Simulation summary

- BaY2Mo4O16 [C2/c]: r²SCAN+rVV10 mean atomic volume 13.5 Å3/atom